Crystal	Functional	298 K enthalpy of reaction [kJ mol⁻¹]
gas-phase reaction Ti(CH3)2Cp2 → Ti(CH3)Cp2 + CH3	ωB97M-V//PBE0-D3(BJ)	166.0